Simulation summary

We ran r²SCAN+rVV10 on polar orthorhombic (Pca21) Hf0.5Zr0.5O2 ((011) film at +1% biaxial strain, one quasi-random Hf16Zr16O64 cell) and found that its effective number of nearest neighbors of Hf is 6.7, its d_mean(Hf), bond length is 2.139 angstrom, its effective number of nearest neighbors of Zr is 6.7, its d_mean(Zr), bond length is 2.151 angstrom, its effective number of nearest neighbors of O is 3.4 and its d_mean(O), bond length is 2.144 angstrom.